First-principles data

* AgI (F-43m): r²SCANh low-frequency dielectric constant 6.3; vs experiment: static permittivity = 7 (zinc blende)
* CsGdZnTe3 (Cmcm): DFT-PBE calculated bandgap 0.90 eV; vs experiment: band gap = 2.12 eV (orthorhombic, approximate)
* chalcopyrite-type zinc tin diphosphide: r²SCAN, harmonic (remark: without LO-TO splitting) maximum zone-center phonon frequency (no LO-TO splitting) 356 cm⁻¹
* cubic nickel diselenide: DFT (LDA) Ni spin moment 0.00 μ_B